DFT results

With r2SCAN+rVV10, we obtain for the reaction C3H8(g) → CH(CH3)2* + H* (dissociative adsorption; CH(CH3)2 goes to the Ga atom and H to the N atom) at two top atoms that face each other across a trough (bare Ga and bare N) on GaN(10-10) surface without adsorbates (surface supercell of 1.32 nm²) a C–Ga distance for the bond formed in the reaction, in the product of 2.00 Å and a H–N distance for the bond formed in the reaction, in the product of 1.02 Å.